First-principles data

gray antimony (Sb), (0001) facet, 3.7 Å thin film by PBE → ionization potential 5.09 eV
TiGeSi (No. 43), (010) facet, 10.8 Å thin film by RPBE → density of states within about 0.2 eV of the Fermi level 0.657 states/eV per atom
HfNbAlC (P-3m1), N substituting for C (next to 6 Hf), 1 in 8 by r2SCAN+SOC → density of states within about 0.4 eV of the Fermi level 0.322 states/eV per atom
GaAlO3 (No. 160), 2D sheet, 1-layer by LDA (remark: doubtful: it includes the strain energy of another functional's geometry) → formation energy -2.51 eV per atom
Sc4Au4SnGe3 (No. 215) by AM05 (remark: doubtful: the gap is so narrow that the bands may be inverted) → mean electron effective mass 0.59 electron masses
Cd2HgZn2S5 (No. 160), neutral point defect V(Cd) (site 2 of 2), 30-site supercell by PBEsol (remark: doubtful: the moment doesn't fit the electron count, so bands are partly filled on this k-mesh) → net spin moment of the cell 0.551 μB, largest spin moment on one atom 0.063 μB
LiNbO3-type LiTaO3, (11-20) facet, 10.2 Å thin film by revPBE → ionization potential 6.77 eV
Hg3ZnS2Te2 (No. 8) by PBEsol → formation energy -0.24 eV per atom
HfNb3C4 (No. 166), neutral point defect V(Nb) (site 1 of 2), supercell size: 32 atoms, reference: pure elements by r2SCAN (remark: doubtful: it includes the strain energy of another functional's geometry) → formation energy 5.71 eV
NaLiTaNbO6 (No. 146) by PBE → mean electronic relative permittivity 3.990, long-wavelength refractive index (mean over directions) 1.997, birefringence (extraordinary less ordinary index) -0.406
ordered Mg0.5Zn0.5O (No. 6), neutral point defect V(Mg) (site 3 of 3), 24-site supercell by r2SCAN → mean outward shift of the defect site's first shell of neighbours 0.224 Å, largest shift of a host atom 0.256 Å
Ga3P2As (No. 156), (11-20) facet, 3.9 Å thin film by PBEsol → mean distance to the nearest neighbour 2.309 Å, distance between the film's outermost nuclei 2.619 Å, shortest distance between two atoms 2.283 Å